Simulation summary

r²SCAN predicts that Ag2 Ca1 Se4 Si1(1 0 0) in I222 (film thickness 10.6 Å) has an ionisation energy of 5.41 eV.
SOGGA gives SnPt11Al4 in P4/mmm (middle pair) a DOS near E_F (about ±0.4 eV) of 0.251 states/eV per atom.
HSE06 predicts that the (100) surface of SrIr2Si2 in P4/nmm (6.2 Å film) (remark: doubtful) has an electron work function of 3.68 eV.
PBEsol predicts that a neutral Ge vacancy defect (Vac_Ge) (next to 5 Ge and 5 Mo) in Ge7 Mo3 Si1 Ta1 in Pm (simulation box of 24 atoms) has a DOS near E_F (about ±0.4 eV) of 0.497 states/eV per atom.
r2SCAN+D3(BJ)-ATM+SOC gives Ir1 La1 Zn1(11-20) in P-6m2 (film thickness 6.5 Å) an electron work function of 3.40 eV.
r²SCAN predicts that a neutral Ge-on-Si antisite (site 2 of 2) in SnSiGe2 in Pmc21 (32-atom cell) has an average outward movement of the atoms coordinating the defect site of 0.042 Å and a largest displacement of a host atom of 0.045 Å.
mBEEF predicts that K1 Li2 Sb1 Se4(1 0 0) in I-42m (film thickness 3.5 Å) (remark: doubtful: it includes the strain energy of another functional's geometry) has a surface energy of 0.25 J/m2.
PBEsol predicts that a neutral Co vacancy in Zr2CoZn in P4/mmm (32-atom cell) has a DOS near E_F (about ±0.4 eV) of 0.826 states/eV per atom, a spin polarization P close to the Fermi level of 3.32 %, a net spin magnetization integrated over the cell of 0.479 Bohr magnetons and a largest single-site spin moment (m_max) of 0.925 Bohr magnetons.
PBEsol predicts that Ag2 Ge4 Hf1 Nb1 in Imma has a formation enthalpy of -0.30 eV per atom.
PBEsol predicts that W substituting for Nb in NbNi5 in F-43m (1 in 4) has a substitution energy E_sub of 1.12 eV.
SCAN predicts that As2 Ca2 Ra1(11-20) in P-3m1 (film thickness 9.7 Å) has an ionisation energy of 3.67 eV.
MACE-MPA-0 (machine-learned potential) gives a neutral Ga vacancy defect (Vac_Ga) (next to 1 Fe, 9 Ga and 1 Mn) in Fe1 Ga12 Mn1 in Amm2 (28-atom host supercell, chemical potentials taken from the elemental phases) (remark: doubtful: a label or description may not fit the structure that was computed) an E_f of -0.12 eV.
LDA predicts that Ge2 O8 Ta1 Y1 in I-4m2 has a strong optical absorption onset E_onset at 10 μm⁻¹ of 4.198 eV, a reflectance (589 nm) of 13.79 %, a 589 nm refractive index of 2.181, a k (589 nm) of 0.000, a 193 nm refractive index of 2.204 and a k (193 nm) of 0.816.
r2SCAN+rVV10 gives Si2 Ta1 in P3212 a DOS near E_F (about ±0.4 eV) of 0.284 states/eV per atom.
r²SCAN predicts that a thin (101)-oriented layer of Au2 Ni1 Zn3 (film thickness ~9 Å, plane indexed on the ordered lattice) has a DOS near E_F (about ±0.2 eV) of 0.292 states/eV per atom.
PET-OMAD-S (machine-learned potential) predicts that Ga1 Ge1 Nb4 in P4/mcc has a wavenumber of the lowest-lying optical phonon at the Brillouin zone centre (negative if imaginary) of 100.3 cm⁻¹.
AM05 predicts that C3 Sc4 in I-43d (remark: doubtful: the gap is so narrow that the bands may be inverted) has an electron effective mass m* of 0.11 m₀.
PBEsol gives a neutral Nb vacancy defect (Vac_Nb) (site 2 of 2) in Nb3 Pd1 Ti4 in Pmmm (32-atom host supercell, chemical potentials taken from the elemental phases) an E_f of 1.73 eV.
PET-MAD-S 1.6 (machine-learned potential) predicts that Mo2 Ta3 W1(1 1 0) in P4/mmm (film thickness 9.0 Å) has a surface energy of 2.95 J/m2.
PBEsol gives Cu1 Ni3 Y2(10-10) in P63/mmc (film thickness 8.8 Å) a DOS near E_F (about ±0.2 eV) of 0.718 states/eV per atom.
PET-OMat-S (machine-learned potential) predicts that an Al dopant on a Ni site (Al_Ni) in beta1-Ni3Si (1 out of 24) has a substitution energy E_sub of -0.40 eV.
vdW-DF-C09 gives Ni6TiSi2Ge2 in Amm2 (remark: doubtful: it includes the strain energy of another functional's geometry) a formation enthalpy of -0.49 eV per atom.
r²SCAN predicts that Sc3Zr3MnBi2 in P-62m has a volumetric mass density of 6.915 g/cc, an average distance from each atom to its closest neighbor of 2.897 Å, a lattice parameter a of 7.785 Å, a unit-cell edge length c of 4.033 Å and an average distance from Bi to its 9 nearest neighbors of 3.118 Å.
HSE03 predicts that the (010) surface of LaAuS2 in C2/m (4.6 Å film) has a computed minimum vertical band gap of 3.071 eV.
PBEsol predicts that the (110) surface of CrPd4 in I4/m (12.9 Å film) (remark: not the ground state) has a computed energy band gap of 0.00 eV.
r2SCAN+D3(BJ)+SOC predicts that an I dopant on a Se site (I_Se) in Ge1 Hg1 K2 Se4 in I-42m (1 out of 16) (remark: doubtful: it includes the strain energy of another functional's geometry) has a substitution energy E_sub of 0.52 eV.
r2SCAN+D3(BJ)-ATM predicts that Mg3 Rh4 W1(1 0 0) in I4/mmm (film thickness 6.5 Å) (remark: doubtful: it includes the strain energy of another functional's geometry) has a surface energy of 2.16 J/m2.
HSE06 predicts that HfZr3Co4Ni4In4 in P-43m has a mean atomic volume of 15.7 Å^3/atom.
PBEsol+D3 gives ordered InP0.4As0.4Sb0.2(0 1 0) in Cm (film thickness 8.6 Å) a CBM depth below vacuum of 3.77 eV.
r²SCAN gives a Mg dopant on a Cu site (Mg_Cu) in Ag2 Cu1 Sb1 Te4 in I-42m (1 out of 5) a DOS near E_F (about ±0.4 eV) of 0.392 states/eV per atom.
PBEsol predicts that As1 Au1 O4(1 0 0) in I-4 (film thickness 15.1 Å) has a CBM depth below vacuum of 6.12 eV.
HSEsol gives the (100) surface of Sc2Pt5Zn in Pbam (13.9 Å film) (remark: doubtful: it includes the strain energy of another functional's geometry) a surface energy of 2.30 J/m2.